Calculated properties

compound & symmetry & system & theory & result \\
\hline
InSiS3 & P-31m & (0001) surface & r2SCAN+rVV10 & ionisation energy 6.54 eV \\
CdS4Y2 thiospinel & - & - & r2SCANh & computed band-gap energy 2.17 eV \\
Ca2O5W & P21/c, No. 14 & - & hybrid DFT (HSE06) & magnetization M 0.00 Bohr magnetons per atom \\
Hf12O32Sn3Ta & P1, No. 1 & - & r2SCAN0 & computed band-gap energy 2.34 eV \\
CaAl2As2 & R-3m & (10-17) surface & DFT (r2SCAN) & surface energy 0.78 J m-2 \\
Cr3Mo13 & Amm2, No. 38 & - & DFT (r2SCAN) & elongation ratio of the Wulff shape 1.04; equilibrium crystal shape (ECS) flatness 1; mean surface energy of the equilibrium morphology 2.97 J m-2; formation energy at a particle size of 5 nm 0.435 eV per atom; Wulff crystal sphericity 0.97 \\
CuIr2Tb2(001) & Immm, No. 71 & - & DFT (r2SCAN) & work function Φ 2.38 eV \\
layered perovskite LaNaO4Ti & - & treated as non-magnetic & DFT (r2SCAN) & heat of formation -3.24 eV per atom \\
As4SiSnZn2 & I-4, No. 82 & Sb_{Sn} defect & the study of a defect in HSE06 (with r2SCAN's lattice and size correction) & donor level below the CBM (HSE06) 0.23 eV; deepest defect energy level above the VBM or below the CBM, whichever is closer (DFT-HSE06) 0.23 eV \\
MoO4Sc & P-1, No. 2 & - & DD-RSH-CAM with spin-orbit coupling & computed band-gap energy 2.32 eV \\
CdI2-type I2Mg & - & - & r2SCAN+U, scaled to measurement & r2SCAN+U-derived photon energy of Mn(II) emission 1.84 eV \\
Gd7Mo12O48Sc & Cm, No. 8 & - & DFT (r2SCAN) & heat of formation -2.68 eV per atom \\
AgAlMg2Te4 & I-42m, No. 121 & - & NEVPT2 & Co(II) ⁴T1(F) d–d band energy 0.691 eV; ⁴T1(P) crystal-field transition energy of divalent cobalt 2.27 eV \\
Pt5Zn6(001) & Immm, No. 71 & - & DFT (r2SCAN) & surface energy 1.17 J m-2 \\
HfNb2Re(100) & Fm-3m, No. 225 & - & DFT (r2SCAN) & surface energy 2.57 J m-2 \\
SrLa8Hf15Ir16 & P-4m2 & - & DFT-PBEsol & heat of formation -0.70 eV per atom \\